First-principles data

Within r2SCAN+rVV10, a surface O atom (bonded to H and Hf; accepting an H bond from N; level with the adsorbate-free surface's top heavy atom) beside reacted Zr(NMe2)4 (turned into C8H26N4Zr (with H2 from the slab, on O)) on HfO₂(1̄11) (monoclinic, hydroxylated, 2.3 terminal OH + 2.3 bridging OH + 2.3 H₂O per nm²) (coverage 0.76 per nm²) (remark: other products may be lower) is found to have a d(O–H) of 0.96 Å, a d(O–Hf) of 2.08 Å and an acceptor···H separation in the H bond accepted from N–H of 1.61 Å.